Simulation summary

At the r2SCAN+D3(BJ) level, 2H-SnS2 (space group P-3m1) (-1.5% biaxial strain in the (0001) plane) shows an out-of-plane strain ε⊥ for the (0001) orientation of 1.102 %.

At the r²SCAN level, HgZnSSe (space group P3m1) (+1% biaxial strain parallel to (0001)) shows an out-of-plane strain ε⊥ for the (0001) orientation of -0.690 %.

According to HSE06+D3, ordered GaTe0.5S0.5 (space group P63mc) (+2.4% biaxial strain parallel to (0001)) has an out-of-plane strain ε⊥ for the (0001) orientation of -1.074 %.

At the r2SCAN+D3(BJ) level, β-As2Te3 (space group R-3m) (-1.6% biaxial strain in the (0001) plane) shows an out-of-plane strain ε⊥ for the (0001) orientation of 1.875 %.

According to HSE06, ordered Si0.5Sn0.5 (space group P-6m2) (-0.8% biaxial strain parallel to (0001)) has an out-of-plane strain ε⊥ for the (0001) orientation of 0.262 %.

According to r²SCAN, CoPt2Al4 (space group R-3m) (+1.2% biaxial strain in the (0001) plane) has an out-of-plane strain ε⊥ for the (0001) orientation of -0.834 %.

According to r²SCAN, CsYSnCl6 (space group P312) (-1.5% biaxial strain parallel to (0001)) has an out-of-plane strain ε⊥ for the (0001) orientation of 2.593 %.

At the r²SCAN level, Hg4SiGe3Te4 (space group P3m1) (-2.25% biaxial strain parallel to (0001)) shows an out-of-plane strain ε⊥ for the (0001) orientation of 3.174 %.

At the r²SCAN level, KAlSbH (space group R3m) (-2% biaxial strain parallel to (0001)) shows an out-of-plane strain ε⊥ for the (0001) orientation of 0.866 %.

At the r²SCAN level, MnCo4Ga3 (space group R-3m) (-1.2% biaxial strain parallel to (0001)) shows an out-of-plane strain ε⊥ for the (0001) orientation of 0.732 %.

At the r2SCAN+rVV10 level, 2H-WSe2 (space group P63/mmc) (+4.5% biaxial strain in the (0001) plane) shows an out-of-plane strain ε⊥ for the (0001) orientation of -1.936 %.

At the r²SCAN level, CdCN2 (space group R-3m) (-0.5% biaxial strain parallel to (0001)) shows an out-of-plane strain ε⊥ for the (0001) orientation of 0.294 %.